Computed values

According to PBE0@PBE, a (11-20) film of CsKBr2 (about 7 Å thick, with Tl for the outermost Cs) has a calculated direct band gap of 5.120 eV.

According to PET-OMat-S+D3(BJ) (machine-learned potential), Vac$_{\mathrm{Na}}^{0}$ in NaLiTa$_{2}$O$_{6}$ (#146) (vs. pure elements, 40 atoms/cell) has a formation energy E$_{f}$ of 4.1 eV.

According to WC, a (0001) slab of ScCd$_{3}$ (#194) (t$_{film}$ = 7.2 Å) has an E$_{vac}$ − E$_{F}$ of 4.1 eV.

At the DFT-PBE level, Se substituting for Te in Cd3HgTe4 (P-43m) (1 in 16) (remark: doubtful: it includes the strain energy of another functional's geometry) shows a substitution energy E$_{sub}$ of -0.3 eV.